According to PBEsol ΔSCF on r²SCAN+rVV10 geometries, a surface O atom (bonded to H and Si, and to Hf of the adsorbate; level with the adsorbate-free surface's top heavy atom) beside the adsorbed product of the step Hf-O-H* + SiMe3(NMe2) → Hf-O-SiMe3* + HNMe2 (earlier: HfCl4 binds at O-H and loses Cl as HCl, then H2O replaces the grafted group's Cl with OH, releasing HCl (three times)) on α-cristobalite SiO2(101) surface with 4.9 single silanol groups per nm² (coverage 0.61 per nm²) (remark: its lab check passed, but had no case like this; the product may have lower forms) has an O 1s binding energy (referenced to the vacuum level of the adsorbate-free surface, calibrated to one measured line) of 539.48 eV and a XPS chemical shift of O 1s from the substrate component of 1.54 eV. According to PBEsol ΔSCF on r²SCAN+rVV10 geometries, a surface O atom (bonded to 2 H and 2 Al; donating an H bond to Br, donating 2 H bonds to O; level with the adsorbate-free surface's top heavy atom) beside reacted HBr (split into Br (with no bond to the surface) and H (on O)) on hydroxylated α-Al2O3(0001) surface with 15.3 bridging OH groups per nm² (coverage 0.73 per nm²) (remark: its lab check passed, but had no case like this; other products may be lower) has an O 1s binding energy (referenced to the vacuum level of the adsorbate-free surface, calibrated to one measured line) of 537.35 eV and a XPS chemical shift of O 1s from the substrate component of 3.01 eV. At the HSE06 ΔSCF on r²SCAN+rVV10 geometries level, a surface O atom (bonded to 2 Hf; accepting an H bond from N; 1.4 Å below the adsorbate-free surface's top heavy atom) beside reacted Zr(NMe2)4 (turned into C8H25N4Zr (with H from the slab, on Hf and O)) on amorphous HfO2 with 6.7 OH groups/nm² (coverage 0.84 per nm²) (remark: its lab check passed, but had no case like this; one small patch, and a learned potential made the glass; other products may be lower) shows an O 1s binding energy (referenced to the vacuum level of the adsorbate-free surface, calibrated to one measured line) of 534.20 eV and a XPS chemical shift of O 1s from the substrate component of -0.15 eV. At the r²SCAN ΔSCF on r²SCAN+rVV10 geometries level, a surface O atom (bonded to Si, and to Hf of the adsorbate; 0.2 Å above the adsorbate-free surface's top heavy atom) beside reacted Hf(NEtMe)4 (turned into C12H33HfN4 (with H from the slab, on O)) on (OH + H)/Si(100)-(2×1) (one pair per dimer, all OH on one side of the row) (coverage 0.42 per nm²) (remark: its lab check passed, but had no case like this; other products may be lower) shows an O 1s binding energy (referenced to the vacuum level of the adsorbate-free surface, calibrated to one measured line) of 534.66 eV.